## amorphous In-Ga-Zn oxide (In:Ga:Zn = 1:2:1), Zn atom (bonded to 4 O at 1.93 to 1.98 Å) (the lower in coupling of 2 such), defect-free, quenched sample 7
DFT-r2SCAN results
remark: such values missed their lab check; a learned potential made the glass
⁶⁷Zn quadrupolar coupling constant C_Q: -15.2 MHz
quadrupolar asymmetry parameter ηQ: 0.76

## amorphous In-Zn oxide (In:Zn = 1:2), Zn atom (bonded to 5 O at 2.01 to 2.22 Å), defect-free, quenched sample 5
HSE06 on r2SCAN geometries results
remark: such values missed their lab check; a learned potential made the glass
⁶⁷Zn quadrupolar coupling constant C_Q: 24.3 MHz

## amorphous In-Ga-Zn oxide (In:Ga:Zn = 1:1:2), Zn atom (neighbours O at 1.90, 1.95 and 1.96 Å; H at 1.71 Å; nearest metal Ga at 2.85 Å; 1.71 Å from the defect) at interstitial H (charge -1; as H on metal; nearest metals Zn at 1.7 Å, Ga at 1.7 Å, Zn at 2.6 Å, Ga at 3.2 Å and In at 3.3 Å)
DFT-r2SCAN results
remark: such values missed their lab check; a learned potential made the glass; usually not the lowest form at this charge; includes a lasting rearrangement of the glass
⁶⁷Zn quadrupolar coupling constant C_Q: -12.8 MHz
quadrupolar asymmetry parameter ηQ: 0.31

## a-InGaZnO (In:Ga:Zn = 2:1:3), Zn atom (bonded to 4 O; 3.00 Å from the defect) at interstitial H (charge -1; as a hydroxyl; nearest metals Zn at 2.4 Å, Ga at 2.4 Å, In at 2.6 Å, In at 2.8 Å and Zn at 3.0 Å)
DFT-r2SCAN results
remark: such values missed their lab check; a learned potential made the glass; metals trap two of the electrons, and in HSE06 such forms are almost never as stable as charge +1
⁶⁷Zn quadrupolar coupling constant C_Q: -25.2 MHz
quadrupolar asymmetry parameter ηQ: 0.50

## a-InGaZnO (In:Ga:Zn = 1:1:4), Zn atom (bonded to 4 O at 1.94 to 2.02 Å), sample 5, generated by quenching, no defect introduced
DFT-r2SCAN results
remark: such values missed their lab check; a learned potential made the glass
⁶⁷Zn quadrupolar coupling constant C_Q: -10.2 MHz
quadrupolar asymmetry parameter ηQ: 0.58

## a-InGaZnO (In:Ga:Zn = 1:3:2), Zn atom (bonded to 4 O; 2.77 Å from the defect) at interstitial H (charge -1; as a hydroxyl; nearest metals Ga at 2.4 Å, Ga at 2.7 Å, Ga at 2.7 Å, In at 2.7 Å and In at 2.8 Å)
HSE06 on r2SCAN geometries results
remark: such values missed their lab check; a learned potential made the glass; metals trap two of the electrons, and in HSE06 such forms are almost never as stable as charge +1
⁶⁷Zn quadrupolar coupling constant C_Q: 17.1 MHz

## amorphous In-Ga-Zn oxide (In:Ga:Zn = 5:1:6), Zn atom (bonded to 4 O at 1.92 to 2.03 Å) (the higher in coupling of 2 such), defect-free, quenched sample 6
DFT-r2SCAN results
remark: such values missed their lab check; a learned potential made the glass
⁶⁷Zn quadrupolar coupling constant C_Q: 12.4 MHz
quadrupolar asymmetry parameter ηQ: 0.81

## InGaZnO₄ in the amorphous state, Zn atom (bonded to 5 O; 3.72 Å from the defect) at an O vacancy with one H 3.4 Å away (charge -1; as H on metal; the missing O was bonded to 3 In and 1 Ga; the metals nearest to the vacant site are Ga at 1.5 Å, Zn at 1.9 Å, Ga at 2.2 Å, Zn at 3.2 Å and Ga at 3.3 Å)
LAK on r2SCAN geometries results
remark: such values missed their lab check; a learned potential made the glass; metals trap two of the electrons, and in HSE06 such forms are almost never as stable as charge +1
⁶⁷Zn quadrupolar coupling constant C_Q: -4.3 MHz